crystal; symmetry; theory; remark; alloy formation enthalpy from the C2 parent compounds Ag2BiAsO6 and Li2BiAsO6 [meV per atom]
rhombohedral LiAgBiAsO6; R3, #146; DFT-HSE06; doubtful: the cell and its end members may not have kept one structure; 12.31